Simulation summary

At the GGA-PBEsol level, the band of the Si-O stretch of O bonded to Hf and Si (mixed with the Hf-O stretch of O bonded to Hf and Si; one mode per cell) at the reacting site after the step Hf-O-H* + TiCl4 → Hf-O-TiCl3* + HCl (earlier: HfCl4 binds at O-H and loses Cl as HCl, then H2O replaces the grafted group's Cl with OH, releasing HCl (three times)) on α-cristobalite SiO2(101) with 4.9 single silanols per nm² (1.6 nm² cell) (remark: not checked against measurements; the product may have lower forms; rough, from few k-points) shows an in-plane infrared intensity Ix + Iy per cell of 180 km/mol.